compound & symmetry & system & method & theoretical gap between filled and empty levels [eV] \\
\hline
Ca$_{2}$AgZn$_{2}$P$_{3}$ & P6$_{3}$/mmc, no. 194 & neutral Ag vacancy ($\mathrm{V_{Ag}}$), 48-atom simulation cell & PBEsol & 0.000 \\